compound; case; theory; remark; O 1s binding energy (referenced to the vacuum level of the adsorbate-free surface, calibrated to one measured line) [eV]; ΔBE(O 1s) vs. the substrate peak [eV]
amorphous Al₂O₃ surface at a coverage of 7.2 OH per nm²; "surface O atom (bonded to 3 Al; accepting an H bond from O; 3.0 Å below the adsorbate-free surface's top heavy atom) beside intact adsorbed BH3, coverage 0.90 per nm²"; HSE06 ΔSCF on r2SCAN+rVV10 geometries; "its lab check passed, but had no case like this; one small patch, and a learned potential made the glass; the surface is metastable, as it has a lower form; a bond of the surface opens"; 535.90; -0.09